Simulation summary

PBE0-D3(BJ)//ωB97X-D3(BJ) predicts that the gas-phase ion-pair formation e⁻ + MgCp(SH) → Mg(SH)⁺ + Cp⁻ + e⁻ (remark: not checked against measurements) has a thermochemical threshold energy at 0 K of 9.08 eV.